* monoclinic ordered Ga₀.₆Al₀.₄As (space group #5), (301̄) face: DFT-r2SCAN surface energy per unit area 0.77 J/m^2
* tetragonal U₂PbO₂ (space group #139), (103) face: DFT-r2SCAN surface energy per unit area 0.85 J/m^2
* trigonal Mg₃Sb₂: r2SCAN+rVV10 computed minimum direct band gap 1.76 eV
* orthorhombic HgCs₂GeTe₄ (space group #70): r2SCAN+rVV10 E_f -0.66 eV per atom
* Li2BeSnTe4 (space group I-42m): r2SCAN+rVV10 calculated density 4.69 g/cm³, decomposition energy (negative if stable) 35 meV atom⁻¹, cohesion energy 3.17 eV per atom
* tetragonal AlBe₂CuS₄ (space group #82), temperature: 300: Boltzmann equation in the hybrid HSE06 HSE06 lattice thermal conductivity κ_lat at 300 K, averaged over x, y and z 15.4 W/m·K, min. principal κL (300 K, BTE, HSE06) 14.85 W/m·K, ratio of maximum to minimum directional lattice thermal conductivity at 300 K from the Boltzmann transport equation with HSE06 1.05, phonon ⟨Γ/ω⟩ at 300 K (HSE06, BTE) 0.97 %, off-diagonal fraction κOD/κL at 300 K from phonon Boltzmann transport at the HSE06 level 0.76 %
* cubic Ni₂Y₂O₇ (space group #227): r2SCAN+U E_f -2.21 eV per atom
* tetragonal Ag₄Li₅Sb₃ (space group #119): DFT-r2SCAN mean atomic volume 18.5 Å3/atom
* rhombohedral NbCu₄PSe₃ (space group #160): DFT-r2SCAN calculated density 5.82 g/cm³, decomposition energy (negative if stable) 91 meV atom⁻¹, cohesion energy 4.07 eV per atom
* tetragonal W₇N (space group #87), (110) face: DFT-r2SCAN surface energy per unit area 3.31 J/m^2
* stannite HgCu₂GeS₄ (space group #121): DFT-HSE06 computed band-gap energy 1.09 eV [experiment: HgCu2GeS4 (high-temperature orthorhombic, Pmn21): band gap = 1.6 eV]
* monoclinic Fe₂MgAs₂ (space group #13): DFT-r2SCAN E_f -0.24 eV per atom